Calculated properties

With AFQMC, we obtain for alpha-quartz GeO2 (P3121) (on the r2SCAN structure) an E_coh of 4.99 eV atom⁻¹. Measurements on it find a cohesive energy of 4.9094 eV per atom (hexagonal, 0 K).